Calculations on an N atom (bonded to 2 C and Hf, and to Hf of the surface) of intact adsorbed HfCp(NMe2)3 on hydroxylated m-HfO2(001) at a bridging OH coverage of 7.6 nm⁻² (at a coverage of 0.95/nm²) with r2SCAN+rVV10 (remark: partly dissociated, with a bond stretched by over 18%; at best metastable, as a reacted form is lower) yield a min. N-C bond distance of 1.47 Å, a longest N–C bond length of 1.48 Å, a N–Hf bond length of 2.25 Å, a nitrogen–hafnium bond distance to the surface of 2.34 Å and a height h above the top non-H atom of the adsorbate-free slab of 1.2 Å.